1. Ca2CrNbO6 (space group P21/c), neutral Nb-on-Ca antisite, 40-atom cell: DFT (PBEsol) (remark: not the ground state) net spin magnetization integrated over the cell 11 μB, largest atomic spin magnetic moment 2.338 μB
2. Sr4SbAs (space group P4/mmm, #123), Ca substituting for Sr (Ca(Sr)), 1 out of 16: r2SCAN meta-GGA average DOS within approximately ±0.4 eV of the Fermi level 0.459 states/eV per atom
3. TiMoSe4 (space group Cm, #8), ultrathin sheet, 4-layer-thick film: vdW-DF3-opt2 average DOS within approximately ±0.2 eV of the Fermi level 0.607 states/eV per atom
4. Sc5Co4Ga (space group P4/mmm, #123), (110)-oriented surface, film thickness 4.4 Å: DFT (PBEsol) workfunction 3.6 eV
5. ScTiSi (space group P4/nmm, #129): r2SCAN meta-GGA lattice parameter a 3.887 angstrom, c-axis length 7.216 angstrom, ρ 3.682 g/cm^3, mean nearest-neighbour distance 2.732 angstrom, Si–neighbour distance averaged over the 9 closest atoms 2.767 angstrom
6. Zr2AlN (space group P63/mmc, #194): HSEsol theoretical bandgap energy 0.0 eV
7. Ca4Mg (space group I4/m, #87): PET-OMAD-S (machine-learned potential) E_f 0.0 eV atom⁻¹
8. MgZnGa6 (space group P4/mmm, #123), neutral vacant Ga site (Va(Ga)) (next to 8 Ga and 4 Mg), 32-site supercell: AM05 average DOS within approximately ±0.4 eV of the Fermi level 0.372 states/eV per atom
9. HfTiSnS6 (space group Cm, #8): r2SCAN meta-GGA theoretical minimum direct band gap 0.953 eV
10. La3BiIn4O12 (space group Pm, #6): r2SCAN meta-GGA mh* (harmonic average over directions) 2.844 m_e, alloy formation enthalpy from the Pnma parent compounds LaInO3 and BiInO3 2.291 meV atom⁻¹
11. NiIn2Te4 (space group I-4), Cu substituting for Ni, 1 in 5: HSE06 hybrid DFT average DOS within approximately ±0.4 eV of the Fermi level 0.337 states/eV per atom
12. Sr4TiCoO8 (space group Cmmm), neutral O interstitial, 28-atom cell, from the pure elements: HSE06 hybrid DFT formation energy E_f 1.0 eV
13. WMo2ReSe8 (space group Pm, #6), ultrathin sheet, 1 monolayer: r2SCAN+D3(BJ)-ATM energy of cleavage 0.3 J/m²
14. Nb2C (space group P-3m1), Si substituting for C, 1 in 9: AM05 average DOS within approximately ±0.4 eV of the Fermi level 0.549 states/eV per atom
15. SnO2 (space group P42/nmc, #137): HSE12 theoretical bandgap energy 3.2 eV; vs expt.: SnO2 (rutile, P42/mnm): band gap 3.59 eV
16. Sc3TlB (space group R-3m), C substituting for B, 1 in 7: DFT (PBEsol) ΔE_sub -1.5 eV
17. Ba2ZrCrO6 (space group I4/mmm, #139), neutral Cr self-interstitial (Cr(i)), 30-site supercell: DFT (PBEsol) average DOS within approximately ±0.4 eV of the Fermi level 0.261 states/eV per atom, spin polarisation of the electronic states near the Fermi level 94.87 %, net spin magnetization integrated over the cell 11.96 μB, largest atomic spin magnetic moment 2.823 μB
18. Cd4Zn2SeTe5 (space group P1, #1), Ga substituting for Cd (Ga(Cd)) (site 3 of 4), 1 out of 8: HSE06 hybrid DFT theoretical energy gap between occupied and unoccupied states 0.000 eV
19. Rh4NiSi2 (space group R-3m), (0001) surface, 13.1 Å film: DFT (PBEsol) surface energy σ 2.1 J/m²
20. AgCu8Se6 (space group R-3, #148), neutral vacant Cu site (Va(Cu)) (7-fold site), 30-atom supercell, referenced to the pure elements: r2SCAN meta-GGA formation energy E_f 0.1 eV
21. B5SbAs4 (space group R3m), neutral B vacancy (site 3 of 5), 30-atom cell: HSE06 hybrid DFT theoretical maximum bandgap in the neighbourhood of the Fermi energy 0.305 eV, theoretical energy gap between occupied and unoccupied states 0.000 eV
22. Cu2GeTe3 (space group Cmc21, #36): MACE-MPA-0 (machine-learned potential) E_f -0.1 eV atom⁻¹; vs expt.: Cu2GeTe3 (phase not stated): formation enthalpy -92 kJ/mol (298 K, EMF)
23. Au2InSn3 (space group P-6m2, #187), Hg substituting for Au (Hg(Au)) (next to 1 Au, 1 In and 6 Sn), 1 out of 12: DFT (PBEsol) (remark: doubtful) ΔE_sub 0.5 eV
24. Cu2Al (space group I41/amd, #141), (001)-oriented surface, film thickness 5.6 Å: HISS average DOS within approximately ±0.2 eV of the Fermi level 0.325 states/eV per atom